{"compound": "Ag2CdSnSe2S2 (10-1) surface", "space_group": "C2, #5", "method": "r2SCAN", "specific surface energy [J/m^2]": 0.44}
{"compound": "Ag2CdSiS4", "space_group": "Pc", "system": "(230) surface", "method": "r2SCAN", "remark": "perhaps lowered by a distortion", "specific surface energy [J/m^2]": 0.32}
{"compound": "TiAlGe (111) surface", "space_group": "Cmcm, #63", "method": "r2SCAN", "specific surface energy [J/m^2]": 1.42}
{"compound": "Dy2CO (100) surface", "space_group": "I41/amd, #141", "method": "r2SCAN", "specific surface energy [J/m^2]": 1.11}
{"compound": "Ni3C", "space_group": "R-3c", "system": "(11-26) surface, no spin", "method": "r2SCAN", "specific surface energy [J/m^2]": 2.18}
{"compound": "ZnAuGaS3 (110) surface", "space_group": "Cm, #8", "method": "r²SCAN+rVV10", "remark": "perhaps lowered by a distortion", "specific surface energy [J/m^2]": 0.51}
{"compound": "Ag2HgGeSe2S2 (20-1) surface", "space_group": "C2, #5", "method": "r²SCAN+rVV10", "remark": "perhaps lowered by a distortion", "specific surface energy [J/m^2]": 0.45}
{"compound": "Hg4Se3S (001) surface", "space_group": "P-4m2, #115", "method": "r2SCAN", "specific surface energy [J/m^2]": 0.14}
{"compound": "γ-Zn3(PO4)2 (011) surface", "method": "r2SCAN", "specific surface energy [J/m^2]": 0.56}
{"compound": "ZrIr (111) surface", "space_group": "Cmcm, #63", "method": "r2SCAN", "specific surface energy [J/m^2]": 1.86}
{"compound": "LiZn2InS4 (102) surface", "space_group": "I-42m, #121", "method": "r²SCAN+rVV10", "specific surface energy [J/m^2]": 0.70}
{"compound": "kesterite-type Cu2ZnSiTe4 (110) surface", "method": "r2SCAN", "remark": "may be polar", "specific surface energy [J/m^2]": 0.42}
{"compound": "Hf2Ta2Al3 (21-31) surface", "space_group": "P6/mmm, #191", "method": "r2SCAN", "specific surface energy [J/m^2]": 2.24}
{"compound": "Nb2Ni3Ga (11-23) surface", "space_group": "P63/mmc, #194", "method": "r2SCAN", "specific surface energy [J/m^2]": 2.44}
{"compound": "ScCoSi (101) surface", "space_group": "Pnma, #62", "method": "r²SCAN+rVV10", "specific surface energy [J/m^2]": 1.80}
{"compound": "HfWSi", "space_group": "Pnma", "system": "(112) surface", "method": "r²SCAN+rVV10", "specific surface energy [J/m^2]": 2.85}
{"compound": "Hf2ZrSnN (011) surface", "space_group": "Cmcm, #63", "method": "r2SCAN", "specific surface energy [J/m^2]": 1.81}
{"compound": "ZnInGeAs3 (100) surface", "space_group": "Cm, #8", "method": "r2SCAN", "specific surface energy [J/m^2]": 0.68}
{"compound": "CaAs2P", "space_group": "P-1", "system": "(10-1) surface", "method": "r2SCAN", "specific surface energy [J/m^2]": 0.67}
{"compound": "Lu2MgS4 (121) surface", "space_group": "Pnma, #62", "method": "r2SCAN", "specific surface energy [J/m^2]": 0.78}
{"compound": "MgHgSe2 (101) surface", "space_group": "I-42d, #122", "method": "r2SCAN", "specific surface energy [J/m^2]": 0.44}
{"compound": "KC2O2N5 (112) surface", "space_group": "P-1, #2", "method": "r2SCAN", "remark": "perhaps lowered by a distortion", "specific surface energy [J/m^2]": 0.19}
{"compound": "Zr6NiBi2 (10-10) surface", "space_group": "P-62m, #189", "system": "no spin", "method": "r2SCAN", "specific surface energy [J/m^2]": 1.38}
{"compound": "Li2BaPb3", "space_group": "P6/mmm", "system": "(30-31) surface", "method": "PBEsol", "specific surface energy [J/m^2]": 0.52}